Simulation summary

| Crystal | Space group | Case | Method | Remark | Result | observed |
|---|---|---|---|---|---|---|
| Cs4RbCuO2S | P4/mmm | - | HSE06 hybrid DFT | - | theoretical smallest direct gap 2.155 eV | - |
| InGa2BP4 | R3m | - | HISS | - | theoretical smallest direct gap 1.312 eV | - |
| Rb4H4TeS3 | Cm | - | DFT-LDA | - | theoretical smallest direct gap 1.103 eV | - |
| Zn6Te5S | Cm | - | rVV10 | - | theoretical smallest direct gap 0.570 eV | - |
| CsRbPb2STe2 | Cm | - | LAK | - | theoretical smallest direct gap 1.591 eV | - |
| In3AlP3As | Cm | - | HSE06 hybrid DFT | - | theoretical smallest direct gap 1.534 eV | - |
| Al2O3 | P63/mmc | - | HSE06 hybrid DFT | - | theoretical smallest direct gap 6.237 eV | Al2O3 (α (sapphire), R-3c): band gap = 8.8 eV |
| Mg2Zn2SnPbO8 | C2/m | - | MS0 | - | theoretical smallest direct gap 1.760 eV | - |
| LaBi2O4Br | P4/mmm | - | r2SCAN+D3(BJ)-ATM | - | theoretical smallest direct gap 2.182 eV | - |
| HgAl2Se2Te2 | C2 | - | HSE06 hybrid DFT | - | theoretical smallest direct gap 1.931 eV | - |
| Ag4TiTe4 | I-42m | -4.5% biaxial strain parallel to (110), zero out-of-plane strain | HISS+SOC | - | theoretical smallest direct gap 1.988 eV; energy relative to the unstrained cell 37.26 meV/atom; mean in-plane stress, positive in tension -5.060 GPa | - |
| Hg3Se2Te | C2 | - | GW (G0W0 from HSE06) | - | theoretical smallest direct gap 1.187 eV | - |
| In3Ga5Se5S3 | P3m1 | biaxially strained by -0.75% in the (0001) plane | DFT-LDA | - | theoretical smallest direct gap 0.777 eV | - |
| PdP2 | C2/c | -0.8% [001] uniaxial strain | evGW0@r2SCAN | - | theoretical smallest direct gap 0.942 eV | - |
| rocksalt CdO | - | biaxially strained by +2.4% in the (001) plane | HISS | doubtful | theoretical smallest direct gap 3.210 eV | CdO (Fm-3m): smallest direct gap = 2.22 eV (polycrystal, optical, degenerate n-type, annealed at 800 C, Burstein shifted, photocurrent spectroscopy) |
| BeCu2SiS4 | I-42m | - | WC | - | theoretical smallest direct gap 1.562 eV | - |